crystal  symmetry  method  result
hexagonal Sc4SnN2Se  No. 187  GGA-PBEsol  bulk resistivity at room temperature 21.3 uOhm cm
monoclinic HSbS2  No. 12  HSE06+D3(BJ)  bulk modulus K 23 GPa